Relaxed structures from a DFT study of these cases:
- an O vacancy with added 2 H near the interface of SiO2 on the polar faces of GaN
- an O vacancy near the interface of SiO2 on the polar faces of GaN

They can include metastable forms and reference structures, such as a clean host or a free molecule. Learned potentials proposed many of the starting structures, and made any amorphous part.

A periodic cell (Ga79H8N75O72Si33, charge +2), relaxed in r2SCAN:
267
Lattice="11.4786 0 0 -0.4415 11.4701 0 0.483 -0.349 25.1699" pbc="T T T"
N 2.303 8.886 0.437
N 8.463 7.243 0.527
N 4.603 11.155 0.596
N 9.387 4.223 0.709
N 6.255 4.924 0.745
N 3.226 5.775 0.724
N 0.119 6.518 0.729
N 5.418 8.056 0.688
N 1.898 0.501 0.85
N 10.719 9.605 0.831
N 7.732 10.392 0.841
N 10.325 1.225 0.909
N 7.207 1.967 0.89
N 1.017 3.512 0.855
N 4.12 2.767 0.966
Ga 4.078 9.391 1.205
Ga 3.731 0.926 1.337
Ga 8.02 5.471 1.268
Ga 1.884 7.103 1.261
Ga 10.261 7.779 1.254
Ga 7.204 8.591 1.327
Ga 1.037 10.133 1.319
Ga 6.768 0.155 1.369
Ga 8.987 2.47 1.429
Ga 2.771 4.04 1.436
Ga 11.127 4.779 1.367
Ga 5.005 6.246 1.365
Ga 0.574 1.747 1.495
Ga 5.892 3.229 1.517
Ga 9.464 10.93 1.492
N 4.104 9.368 3.217
N 6.769 0.173 3.34
N 3.694 0.942 3.329
N 11.16 4.776 3.335
N 8.075 5.547 3.266
N 5.001 6.308 3.313
N 1.908 7.1 3.251
N 10.264 7.831 3.254
N 7.204 8.587 3.285
N 1.034 10.123 3.289
N 0.599 1.732 3.423
N 8.968 2.488 3.389
N 5.889 3.242 3.436
N 2.78 4.032 3.376
N 9.433 10.898 3.422
Ga 3.229 5.831 3.933
Ga 0.134 6.58 3.896
Ga 8.522 7.313 3.934
Ga 5.427 8.103 3.909
Ga 2.364 8.867 3.92
Ga 10.755 9.594 3.944
Ga 4.562 11.13 3.941
Ga 1.928 0.432 3.952
Ga 10.304 1.224 4.012
Ga 7.211 1.951 4
Ga 4.105 2.732 3.979
Ga 1.014 3.527 3.994
Ga 9.387 4.288 3.959
Ga 6.33 5.05 3.968
Ga 7.65 10.368 3.958
N 1.917 0.444 5.924
N 7.208 1.972 5.949
N 4.112 2.755 5.938
N 1.02 3.525 5.943
N 9.391 4.296 5.927
N 6.327 5.062 5.928
N 3.249 5.837 5.891
N 0.147 6.592 5.887
N 8.53 7.336 5.917
N 5.448 8.11 5.894
N 2.371 8.883 5.898
N 10.766 9.623 5.916
N 7.66 10.382 5.922
N 4.572 11.144 5.918
N 10.311 1.226 5.97
Ga 3.686 0.957 6.515
Ga 8.97 2.502 6.545
Ga 5.893 3.273 6.534
Ga 2.792 4.061 6.511
Ga 11.165 4.806 6.51
Ga 1.924 7.099 6.506
Ga 10.294 7.857 6.535
Ga 1.043 10.138 6.547
Ga 9.429 10.893 6.532
Ga 6.783 0.185 6.55
Ga 0.61 1.73 6.551
Ga 8.076 5.564 6.575
Ga 5.008 6.334 6.552
Ga 7.207 8.612 6.552
Ga 4.135 9.368 6.554
N 6.801 0.195 8.513
N 3.692 0.977 8.479
N 0.632 1.737 8.549
N 8.969 2.5 8.498
N 5.896 3.288 8.498
N 2.787 4.093 8.455
N 11.162 4.81 8.47
N 5.023 6.337 8.534
N 1.944 7.112 8.464
N 10.291 7.889 8.528
N 7.218 8.629 8.534
N 4.15 9.372 8.549
N 9.445 10.907 8.496
N 8.069 5.564 8.567
N 1.054 10.156 8.556
Ga 4.098 2.801 9.028
Ga 0.178 6.597 9.026
Ga 1.973 0.461 9.134
Ga 10.295 1.225 9.082
Ga 7.198 1.993 9.122
Ga 1.043 3.576 9.068
Ga 9.41 4.27 9.119
Ga 8.519 7.353 9.143
Ga 2.372 8.861 9.141
Ga 4.586 11.195 9.087
Ga 6.293 5.045 9.21
Ga 3.253 5.845 9.163
Ga 5.487 8.09 9.191
Ga 10.757 9.68 9.162
Ga 7.701 10.409 9.186
N 4.047 2.841 10.919
N 0.196 6.617 10.944
N 10.339 1.246 11.022
N 7.17 1.989 11.083
N 1.016 3.587 11.056
N 9.401 4.246 11.082
N 3.253 5.861 11.099
N 2.415 8.882 11.146
N 7.773 10.43 11.124
N 4.564 11.227 11.053
N 8.536 7.344 11.173
N 5.509 8.105 11.231
N 10.806 9.668 11.224
N 1.998 0.491 11.306
N 6.268 5.027 11.276
Ga 0.608 1.788 11.38
Ga 10.343 7.838 11.423
Ga 4.198 9.433 11.474
Ga 11.166 4.866 11.594
Ga 6.818 0.191 11.716
Ga 3.825 1.126 11.712
Ga 8.954 2.451 11.697
Ga 5.778 3.17 11.686
Ga 8.085 5.517 11.651
Ga 2.792 4.085 11.756
Ga 1.911 7.062 11.814
Ga 1.118 10.126 11.77
Ga 7.281 8.7 11.879
Ga 4.936 6.337 11.957
Ga 9.507 11.008 11.986
O 4.918 2.004 13.159
H 2.745 3.944 13.272
O 11.002 5.485 13.301
H 1.71 7.01 13.321
O 8.781 1.912 13.438
O 6.025 11.058 13.377
O 8.367 5.334 13.541
O 7.411 8.841 13.705
O 4.809 6.332 13.805
O 1.234 9.685 13.776
Si 9.569 0.689 14.157
H 7.632 5.541 14.158
H 0.366 9.82 14.191
Si 9.868 5.324 14.375
Si 6.904 10.206 14.431
Si 4.948 2.33 14.77
O 6.096 3.504 14.874
O 3.387 10.573 14.931
O 3.121 7.971 14.98
O 8.173 11.113 14.955
Si 3.918 6.537 15.144
Si 2.348 9.357 15.079
O 10.652 1.386 15.188
O 9.932 3.948 15.162
O 3.49 2.819 15.262
O 2.777 5.369 15.288
O 9.749 6.615 15.337
O 0.926 3.324 15.63
O 5.382 1.069 15.677
O 5.878 10.015 15.684
Si 10.873 2.849 15.903
Si 2.437 3.889 15.884
O 7.449 5.599 15.941
Si 4.608 10.98 15.969
Si 6.793 4.084 16.225
O 1.39 9.454 16.327
O 4.789 6.604 16.546
Si 8.579 6.727 16.459
O 8.168 8.286 16.632
O 7.867 3.034 16.773
O 10.392 9.742 16.836
O 5.612 4.261 17.305
O 10.35 2.845 17.453
O 2.593 3.972 17.463
Si 8.917 9.467 17.488
O 4.052 10.736 17.457
Si 0.359 9.501 17.572
O 7.932 10.729 17.692
Si 5.258 5.745 17.88
O 9.139 6.242 17.88
Si 8.828 2.9 18.088
O 0.45 8.089 18.356
O 0.775 10.745 18.523
O 6.634 6.185 18.67
O 8.505 1.559 18.896
Si 2.677 4.724 18.88
O 4.037 5.628 18.916
Si 7.869 0.082 19.019
O 9.322 9.025 18.994
Si 4.282 11.205 19.007
O 6.279 0.13 19.111
O 8.447 4.128 19.09
O 1.405 5.698 19.081
Si 8.17 5.732 19.089
O 3.868 1.085 19.253
Si 0.959 7.163 19.6
O 2.722 3.527 19.932
O 3.863 9.971 19.98
Si 1.058 -0.265 20.092
O 2.267 7.856 20.241
Si 3.028 1.995 20.314
O 7.975 10.803 20.349
O 1.579 1.235 20.393
Si 9.334 9.937 20.354
O 10.532 11.02 20.442
O 8.617 6.412 20.47
O 11.228 6.957 20.671
Si 2.763 9.237 20.932
O 1.47 10.207 21.019
Si 9.766 7.203 21.313
O 9.469 8.788 21.454
O 3.935 2.163 21.634
O 5.336 0.04 22.316
O 3.208 8.88 22.45
Si 4.833 1.486 22.785
O 9.656 6.688 22.859
O 5.733 8.979 23.393
O 6.058 2.254 23.529
O 4.914 4.475 23.517
O 11.086 4.582 23.549
O 1.081 7.682 23.538
O 9.775 2.238 23.634
O 8.367 4.418 23.639
O 2.329 5.082 23.562
O 1.132 1.216 23.73
O 6.981 6.582 23.664
O 7.801 -0.232 23.793
O 4.29 6.928 23.806
Si 2.273 8.716 23.787
O 8.348 8.651 23.823
Ga 5.614 10.721 23.76
O 9.929 10.669 23.811
Ga 0.756 5.918 23.933
O 1.677 10.236 23.858
O 3.712 1.072 23.951
Ga 6.607 4.017 23.955
Si 8.532 7.065 23.96
Ga 10.868 0.911 24.099
Si 9.799 3.78 24.05
Si 3.781 5.407 24.093
Si 5.744 7.584 24.085
Si 8.462 10.188 24.235
Si 2.327 0.312 24.258
H 7.669 1.589 25.033
H 1.507 3.116 25
H 11.145 9.373 24.983
H 4.672 2.446 25.119

A periodic cell (Ga79H8N75O72Si33, charge +2), relaxed in r2SCAN:
267
Lattice="11.4786 0 0 -0.4415 11.4701 0 0.483 -0.349 25.1699" pbc="T T T"
N 2.296 8.892 0.441
N 8.456 7.248 0.526
N 4.595 11.161 0.6
N 9.38 4.228 0.712
N 6.247 4.93 0.748
N 3.218 5.781 0.726
N 0.111 6.524 0.73
N 5.41 8.062 0.691
N 10.711 9.612 0.834
N 7.725 10.398 0.844
N 1.891 0.508 0.854
N 10.317 1.231 0.913
N 7.199 1.972 0.893
N 1.009 3.518 0.858
N 4.112 2.773 0.969
Ga 4.071 9.397 1.208
Ga 3.724 0.932 1.34
Ga 8.012 5.477 1.268
Ga 1.876 7.109 1.262
Ga 10.252 7.785 1.254
Ga 7.197 8.596 1.326
Ga 1.029 10.139 1.322
Ga 6.761 0.16 1.372
Ga 8.979 2.476 1.432
Ga 2.763 4.046 1.438
Ga 11.119 4.785 1.368
Ga 4.997 6.252 1.366
Ga 0.566 1.753 1.497
Ga 5.884 3.235 1.518
Ga 9.455 10.935 1.495
N 4.095 9.374 3.221
N 6.76 0.179 3.344
N 3.685 0.947 3.334
N 11.151 4.783 3.337
N 8.066 5.553 3.267
N 4.992 6.314 3.314
N 1.9 7.107 3.252
N 10.255 7.838 3.254
N 7.195 8.593 3.287
N 1.025 10.129 3.294
N 0.59 1.738 3.427
N 8.959 2.494 3.392
N 5.88 3.247 3.438
N 2.772 4.037 3.379
N 9.424 10.904 3.427
Ga 3.22 5.837 3.935
Ga 0.125 6.587 3.895
Ga 8.513 7.32 3.933
Ga 5.418 8.108 3.911
Ga 2.354 8.872 3.923
Ga 10.745 9.6 3.947
Ga 4.553 11.135 3.944
Ga 1.919 0.438 3.955
Ga 10.294 1.231 4.014
Ga 7.201 1.957 4.003
Ga 4.096 2.738 3.982
Ga 1.006 3.533 3.994
Ga 9.378 4.295 3.96
Ga 6.321 5.056 3.968
Ga 7.64 10.374 3.961
N 1.907 0.451 5.93
N 4.104 2.76 5.942
N 1.011 3.53 5.944
N 9.382 4.302 5.928
N 6.316 5.068 5.927
N 3.238 5.844 5.893
N 0.136 6.602 5.885
N 8.521 7.344 5.915
N 5.437 8.115 5.898
N 2.361 8.889 5.903
N 10.754 9.628 5.921
N 7.649 10.389 5.929
N 4.561 11.15 5.924
N 10.301 1.232 5.975
N 7.198 1.979 5.954
Ga 3.677 0.964 6.52
Ga 8.96 2.51 6.546
Ga 5.883 3.281 6.539
Ga 2.784 4.068 6.513
Ga 11.157 4.816 6.505
Ga 1.912 7.103 6.509
Ga 10.282 7.861 6.539
Ga 1.032 10.144 6.549
Ga 9.419 10.899 6.534
Ga 6.771 0.192 6.554
Ga 0.6 1.738 6.553
Ga 8.064 5.572 6.573
Ga 4.998 6.338 6.555
Ga 7.197 8.616 6.553
Ga 4.124 9.373 6.558
N 6.786 0.205 8.524
N 3.682 0.982 8.486
N 8.958 2.507 8.504
N 5.888 3.296 8.504
N 2.779 4.098 8.455
N 11.158 4.823 8.459
N 5.013 6.339 8.535
N 1.93 7.116 8.467
N 10.277 7.894 8.536
N 7.207 8.632 8.534
N 9.434 10.915 8.504
N 0.62 1.744 8.559
N 8.055 5.574 8.554
N 4.136 9.378 8.556
N 1.038 10.163 8.56
Ga 4.09 2.809 9.033
Ga 0.166 6.603 9.039
Ga 1.962 0.466 9.136
Ga 10.285 1.234 9.077
Ga 7.185 2.005 9.124
Ga 1.033 3.591 9.067
Ga 9.405 4.295 9.102
Ga 2.355 8.863 9.139
Ga 4.571 11.199 9.095
Ga 6.291 5.054 9.229
Ga 3.243 5.85 9.167
Ga 8.502 7.35 9.158
Ga 5.475 8.09 9.19
Ga 10.743 9.682 9.162
Ga 7.685 10.41 9.175
N 4.041 2.845 10.921
N 10.321 1.259 11.044
N 1.008 3.599 11.048
N 9.406 4.27 11.041
N 0.178 6.629 10.959
N 7.17 2 11.11
N 3.24 5.87 11.101
N 2.387 8.886 11.142
N 7.752 10.433 11.115
N 4.549 11.223 11.074
N 8.516 7.347 11.178
N 5.494 8.109 11.228
N 10.783 9.682 11.245
N 1.984 0.497 11.311
N 6.261 5.034 11.268
Ga 0.608 1.807 11.371
Ga 10.317 7.841 11.432
Ga 4.169 9.42 11.456
Ga 8.951 2.506 11.61
Ga 11.157 4.874 11.623
Ga 6.797 0.19 11.699
Ga 3.812 1.138 11.728
Ga 5.763 3.194 11.706
Ga 2.781 4.094 11.757
Ga 8.076 5.515 11.76
Ga 1.897 7.063 11.828
Ga 1.104 10.134 11.778
Ga 7.264 8.691 11.873
Ga 9.472 11.007 11.937
Ga 4.933 6.333 11.964
O 4.885 2.013 13.164
H 2.734 3.949 13.273
H 1.703 7.038 13.334
O 11.082 5.396 13.355
O 6.128 11.235 13.425
O 8.868 1.991 13.511
O 8.394 5.198 13.502
O 7.392 8.913 13.684
O 4.762 6.364 13.794
O 1.227 9.702 13.781
H 8.966 2.773 14.125
Si 9.669 0.598 14.18
H 0.349 9.73 14.192
Si 9.794 5.275 14.289
Si 6.913 10.262 14.439
Si 4.926 2.357 14.774
O 6.083 3.515 14.84
O 3.389 10.602 14.91
O 3.114 8.002 14.993
O 8.222 11.114 14.996
O 9.879 3.822 15.051
Si 3.91 6.567 15.149
Si 2.35 9.388 15.083
O 10.718 1.362 15.177
O 3.467 2.847 15.259
O 2.766 5.403 15.302
O 9.785 6.518 15.335
O 0.914 3.369 15.621
O 5.354 1.105 15.695
O 5.875 10.067 15.675
Si 10.89 2.853 15.891
Si 2.429 3.925 15.889
O 7.439 5.626 16.009
Si 4.593 11.013 15.97
Si 6.784 4.136 16.177
O 1.399 9.502 16.333
Si 8.603 6.71 16.427
O 4.782 6.638 16.546
O 8.221 8.289 16.576
O 7.845 3.044 16.714
O 10.406 9.775 16.831
O 5.592 4.276 17.262
O 10.329 2.858 17.418
O 2.565 3.978 17.47
Si 8.93 9.461 17.468
O 4.03 10.746 17.45
Si 0.367 9.527 17.578
O 7.926 10.711 17.673
Si 5.259 5.756 17.863
O 9.147 6.29 17.886
Si 8.793 2.914 18.038
O 0.463 8.111 18.35
O 0.776 10.767 18.535
O 6.62 6.193 18.679
O 8.485 1.564 18.838
Si 2.674 4.739 18.881
O 4.034 5.636 18.899
Si 4.714 -0.259 19.002
Si 7.862 0.083 18.986
O 8.427 4.141 19.04
O 9.335 9.036 18.98
O 6.272 0.127 19.087
O 1.402 5.713 19.091
Si 8.164 5.75 19.064
O 3.863 1.092 19.26
Si 0.953 7.18 19.599
O 2.725 3.541 19.934
O 3.86 9.978 19.978
Si 1.056 -0.249 20.105
Si 3.024 2.009 20.317
O 2.258 7.87 20.251
Si 9.329 9.945 20.341
O 7.977 10.823 20.323
O 1.573 1.253 20.402
O 8.611 6.399 20.465
O 10.532 11.02 20.456
O 11.216 6.982 20.664
Si 2.761 9.25 20.937
O 1.476 10.229 21.031
Si 9.748 7.209 21.301
O 9.432 8.792 21.442
O 3.93 2.174 21.639
O 5.329 0.048 22.319
O 3.206 8.892 22.456
Si 4.826 1.494 22.789
O 9.647 6.697 22.852
O 5.727 8.986 23.398
O 6.051 2.26 23.535
O 4.906 4.481 23.521
O 1.077 7.689 23.541
O 9.767 2.244 23.637
O 8.36 4.426 23.643
O 11.077 4.589 23.553
O 2.321 5.087 23.565
O 1.124 1.223 23.736
O 6.973 6.587 23.666
O 7.794 -0.225 23.796
O 4.282 6.934 23.808
Si 2.268 8.724 23.789
O 8.341 8.657 23.827
Ga 5.606 10.727 23.761
O 9.922 10.675 23.816
Ga 0.748 5.926 23.933
O 1.667 10.242 23.865
O 3.705 1.077 23.955
Ga 6.599 4.024 23.956
Si 8.526 7.07 23.956
Ga 10.86 0.917 24.101
Si 9.791 3.787 24.053
Si 3.773 5.413 24.095
Si 5.737 7.59 24.087
Si 8.454 10.194 24.238
Si 2.319 0.319 24.262
H 7.661 1.594 25.036
H 1.499 3.122 25.003
H 11.138 9.382 24.986
H 4.664 2.451 25.122

A periodic cell (Ga79H8N75O72Si33, charge +2), relaxed in r2SCAN:
267
Lattice="11.4786 0 0 -0.4415 11.4701 0 0.483 -0.349 25.1699" pbc="T T T"
N 2.314 8.875 0.437
N 8.47 7.233 0.518
N 4.608 11.148 0.603
N 9.398 4.212 0.706
N 6.265 4.913 0.746
N 3.236 5.763 0.722
N 0.13 6.508 0.728
N 5.424 8.047 0.687
N 1.907 0.494 0.849
N 10.726 9.597 0.828
N 7.738 10.387 0.844
N 10.332 1.216 0.909
N 7.216 1.956 0.894
N 1.026 3.499 0.855
N 4.13 2.754 0.971
Ga 4.086 9.382 1.211
Ga 8.03 5.461 1.267
Ga 1.895 7.093 1.263
Ga 10.269 7.768 1.252
Ga 7.212 8.582 1.325
Ga 1.046 10.122 1.317
Ga 6.775 0.146 1.38
Ga 3.737 0.915 1.35
Ga 8.995 2.461 1.435
Ga 2.78 4.027 1.437
Ga 11.137 4.768 1.367
Ga 5.014 6.235 1.366
Ga 0.58 1.734 1.5
Ga 5.901 3.218 1.52
Ga 9.47 10.919 1.495
N 10.272 7.813 3.249
N 4.113 9.352 3.22
N 6.777 0.155 3.348
N 3.7 0.923 3.338
N 11.168 4.757 3.333
N 8.084 5.528 3.262
N 5.011 6.291 3.312
N 1.919 7.084 3.251
N 7.213 8.571 3.283
N 1.042 10.106 3.287
N 0.605 1.712 3.427
N 8.977 2.469 3.393
N 5.897 3.223 3.439
N 2.789 4.012 3.376
N 9.44 10.88 3.424
Ga 3.239 5.811 3.933
Ga 0.142 6.561 3.894
Ga 8.53 7.294 3.931
Ga 5.437 8.084 3.912
Ga 2.371 8.851 3.921
Ga 10.763 9.576 3.944
Ga 4.57 11.112 3.949
Ga 1.933 0.412 3.962
Ga 10.311 1.204 4.022
Ga 7.219 1.933 4.007
Ga 4.113 2.715 3.986
Ga 1.023 3.508 3.995
Ga 9.395 4.27 3.962
Ga 6.34 5.031 3.971
Ga 7.66 10.349 3.966
N 1.922 0.418 5.936
N 4.12 2.73 5.944
N 1.029 3.498 5.943
N 9.398 4.27 5.926
N 6.337 5.036 5.928
N 3.26 5.809 5.887
N 0.156 6.567 5.88
N 8.536 7.309 5.907
N 5.458 8.086 5.896
N 2.379 8.865 5.898
N 10.773 9.597 5.913
N 7.671 10.356 5.933
N 4.581 11.121 5.925
N 10.319 1.198 5.982
N 7.216 1.948 5.955
Ga 3.693 0.932 6.523
Ga 5.901 3.249 6.543
Ga 2.799 4.036 6.517
Ga 11.172 4.78 6.506
Ga 1.936 7.074 6.494
Ga 10.297 7.829 6.531
Ga 9.442 10.86 6.547
Ga 6.793 0.161 6.558
Ga 0.618 1.708 6.562
Ga 8.978 2.478 6.552
Ga 8.085 5.541 6.582
Ga 5.018 6.307 6.552
Ga 7.22 8.581 6.559
Ga 4.144 9.343 6.557
Ga 1.043 10.109 6.559
N 1.964 7.084 8.441
N 6.81 0.168 8.525
N 3.697 0.944 8.487
N 8.978 2.467 8.505
N 5.902 3.256 8.506
N 2.79 4.061 8.462
N 11.168 4.778 8.459
N 5.034 6.305 8.528
N 10.293 7.848 8.506
N 7.237 8.587 8.538
N 9.464 10.86 8.517
N 0.64 1.714 8.568
N 8.075 5.534 8.562
N 4.162 9.344 8.553
N 1.046 10.118 8.574
Ga 4.104 2.771 9.035
Ga 0.191 6.575 8.993
Ga 1.975 0.425 9.138
Ga 10.301 1.187 9.081
Ga 7.208 1.969 9.135
Ga 1.043 3.561 9.082
Ga 9.415 4.248 9.121
Ga 2.38 8.826 9.13
Ga 4.593 11.165 9.093
Ga 6.305 5.018 9.225
Ga 3.264 5.817 9.157
Ga 8.542 7.31 9.184
Ga 5.503 8.053 9.187
Ga 10.754 9.599 9.203
Ga 7.707 10.367 9.177
N 4.045 2.803 10.926
N 0.253 6.585 10.875
N 10.344 1.195 11.03
N 7.186 1.964 11.109
N 1.004 3.573 11.095
N 9.41 4.22 11.071
N 3.272 5.828 11.091
N 2.422 8.851 11.134
N 7.769 10.386 11.12
N 4.571 11.191 11.07
N 8.548 7.288 11.187
N 5.523 8.072 11.224
N 1.997 0.455 11.307
N 6.255 4.991 11.259
N 10.799 9.555 11.293
Ga 0.614 1.762 11.367
Ga 4.203 9.387 11.451
Ga 11.15 4.889 11.581
Ga 10.37 7.654 11.62
Ga 6.823 0.157 11.698
Ga 3.826 1.094 11.722
Ga 8.975 2.447 11.689
Ga 5.78 3.151 11.699
Ga 2.801 4.062 11.759
Ga 8.061 5.465 11.761
Ga 1.93 7.027 11.785
Ga 1.115 10.083 11.755
Ga 7.301 8.637 11.873
Ga 9.509 10.932 11.911
Ga 4.951 6.306 11.959
O 10.723 5.939 13.108
O 4.899 1.998 13.175
H 2.757 3.94 13.281
H 1.702 6.988 13.294
O 6.107 11.156 13.413
O 8.931 1.96 13.474
O 8.226 5.233 13.548
O 7.406 8.861 13.698
O 4.723 6.414 13.79
O 1.238 9.707 13.775
Si 9.536 0.61 14.069
H 0.34 9.658 14.136
Si 9.65 5.466 14.233
Si 6.906 10.209 14.437
Si 4.957 2.357 14.777
O 6.049 3.571 14.845
O 10.121 4.061 14.916
O 3.397 10.61 14.93
O 3.034 8.001 15.033
O 8.205 11.098 14.988
Si 3.875 6.589 15.146
Si 2.331 9.42 15.092
O 3.501 2.818 15.31
O 2.768 5.383 15.306
O 9.671 6.665 15.324
O 10.586 1.388 15.364
O 0.974 3.289 15.641
O 5.416 1.103 15.685
O 5.874 10.036 15.685
Si 10.887 3.082 15.9
Si 2.475 3.909 15.916
O 7.349 5.767 16.013
Si 4.619 11.02 15.971
H 10.771 0.74 16.074
Si 6.755 4.244 16.146
O 1.359 9.6 16.327
Si 8.515 6.842 16.435
O 4.734 6.685 16.55
O 8.187 8.432 16.6
O 7.887 3.217 16.671
O 10.384 9.975 16.858
O 5.589 4.342 17.271
O 10.318 3.066 17.41
O 2.547 4.006 17.499
Si 8.901 9.598 17.484
O 4.064 10.794 17.463
Si 0.351 9.617 17.587
O 7.91 10.854 17.68
Si 5.226 5.819 17.866
O 9.082 6.4 17.878
Si 8.766 3.069 18.03
O 0.41 8.176 18.312
O 0.782 10.835 18.561
O 6.568 6.294 18.689
O 8.488 1.696 18.802
Si 2.651 4.795 18.899
O 4.007 5.691 18.907
Si 4.718 -0.183 19.008
Si 7.855 0.22 19.001
O 9.318 9.157 18.985
O 6.267 0.252 19.118
O 8.385 4.26 19.058
O 1.376 5.778 19.079
Si 8.112 5.868 19.071
O 3.838 1.157 19.241
Si 0.923 7.254 19.568
O 2.718 3.611 19.97
O 3.871 10.049 19.982
Si 1.07 -0.18 20.137
O 2.231 7.964 20.187
Si 3.03 2.071 20.328
O 7.993 10.963 20.329
O 1.574 1.326 20.421
Si 9.322 10.048 20.361
O 8.57 6.519 20.462
O 10.546 11.096 20.484
O 11.186 7.073 20.633
Si 2.769 9.305 20.928
O 1.5 10.304 21.055
Si 9.729 7.295 21.299
O 9.41 8.879 21.447
O 3.966 2.199 21.631
O 5.335 0.049 22.325
O 3.214 8.881 22.426
Si 4.84 1.5 22.791
O 9.65 6.733 22.83
O 5.72 8.981 23.398
O 6.069 2.257 23.537
O 4.928 4.481 23.509
O 11.079 4.603 23.539
O 1.104 7.674 23.528
O 9.79 2.242 23.623
O 8.378 4.43 23.638
O 2.337 5.066 23.561
O 1.132 1.197 23.724
O 6.977 6.579 23.657
O 7.802 -0.235 23.791
O 4.284 6.929 23.805
O 8.331 8.648 23.833
Si 2.297 8.707 23.78
Ga 5.613 10.724 23.769
O 9.926 10.664 23.811
O 3.708 1.091 23.944
Ga 0.771 5.914 23.936
O 1.706 10.228 23.86
Si 9.807 3.783 24.048
Ga 6.617 4.021 23.96
Si 8.53 7.061 23.953
Ga 10.869 0.906 24.103
Si 3.788 5.4 24.093
Si 5.742 7.582 24.085
Si 8.461 10.185 24.241
Si 2.336 0.308 24.258
H 7.675 1.577 25.037
H 1.517 3.1 25
H 11.152 9.366 24.98
H 4.683 2.427 25.124
